DFT results

Compound; Space group; Case; Theory; Remark; Result
alpha-Al2O3; R-3c; (H_i–Ga_Al) defect complex, charge +1, atom: Al with 6 O at 1.78 to 2.17 Å, 2.1 Å from the defect; PBEsol ΔSCF on r²SCAN geometries; such values missed their lab check, which had only other elements; Al 2p core-level shift relative to the perfect crystal 0.65 eV
hydrogen interstitial near the heterointerface of an amorphous HfO2 film on amorphous SiO2; -; amorphous HfO2 layer, 5.5 Å away from interface 2, bonded to 1 oxygen when the charge is +2 and to 3 hafnium when it is -1; DFT (r2SCAN); "one site in one model; the H stays a proton, with its electrons on the stack's own atoms; the same calculation in HSE06 missed its lab check"; effective correlation energy U for defect charge q = 0 -3.88 eV